Calculated properties

Formula  System  Functional  O-Si distance at the transition state (a bond that the reaction forms) [Å]  O-H distance at the transition state (a bond that the reaction forms) [Å]  Si-H distance at the transition state (a bond that the reaction breaks) [Å]  Lower bound on the transition state's imaginary frequency [cm-1]
β-Si3N4(0001) with 6.0 Si-H and 6.0 NH per nm²  reaction RuO4 → RuO4(H)* (in which the surface's Si-H bond parts, with what it took from the surface in brackets), 1.50 nm² cell  r2SCAN+rVV10  3.26  1.40  1.63  735